Calculated properties

Formula & Symmetry & Case & Method & Remark & Result \\
\hline
aluminium phosphide & F$\bar{4}$3m & Si substituting for P at the P core of a 30° Shockley partial, Burgers vector 1/6⟨112⟩, line along ⟨110⟩, glide plane (111), core structure: glide set, with its core atoms paired along the line, one defect per 15.5 Å of line & HSE06 on r2SCAN geometries & not checked against measurements & most stable charge state (at the core, Fermi level at mid-gap) -1 e; most stable charge state (in the bulk, Fermi level at mid-gap) -1 e; transition level above the bulk valence band (+1/0, in the bulk) 0.20 eV; transition level above the bulk valence band (0/-1, in the bulk) 0.69 eV \\
Re/h-BN free-standing monolayer with a pentagon-heptagon grain boundary, tilt angle 21.8°, homoelemental N-N bonds (one Re atom) & - & adsorption geometry, approach from the underside & r2SCAN+rVV10 & this method missed its lab check & height above the sheet's mid-plane -2.26 Å \\
crystalline silicon (Fd-3m) with 7.7×10²⁰ cm⁻³ of vanadium impurities occupying 1.56% of the lattice sites & - & neutral dopants arranged periodically, fixed undoped r2SCAN cell, without spin-orbit interaction & TASK on r2SCAN geometries & not checked against measurements & calculated band gap of the undoped host 1.024 eV \\
Al(CH$_3$CH(CH$_3$)O)(CH$_3$)$_2$ + CH$_3$CH$_2$OH → Al(CH$_3$CH$_2$O)(CH$_3$)$_2$ + CH$_3$CH(CH$_3$)OH (gas phase) & - & - & CCSD(T)//ωB97X-D3(BJ) & - & reaction enthalpy at 298 K 0.6 kJ/mol \\